Computed values

We ran GGA-PBEsol on the band of the torsion of OH bonded to Hf (one mode per cell) at the reacting site before the step O-H* + O-Hf(OH)3* → (O)2Hf(OH)2* + H2O (earlier: HfCl4 binds at O-H and loses Cl as HCl, then H2O replaces the grafted group's Cl with OH, releasing HCl (three times)) on amorphous SiO2 with 4.1 OH per nm² (1.5 nm² cell) (remark: not checked against measurements; one small patch, and a learned potential made the glass; less sure, as it couples to atoms that were held) and found that its infrared intensity (per cell, field normal to the surface) is 0.7 km/mol.
We ran r2SCAN meta-GGA on InP (P6_3mc) (wurtzite structure, in tension along [0001], other stresses relaxed) and found that its lowest phonon frequency (over a small supercell's wavevectors without the translations, negative if imaginary, at 15% tensile strain) is 1.38 THz.